DFT results

With r2SCAN, we obtain for a two-dimensional (2D) nanosheet of NbS<sub>2</sub> (bilayer, 0° twist, S atop S) a density of states N(E) averaged over approximately E<sub>F</sub> ± 0.2 eV of 0.827 states/eV per atom.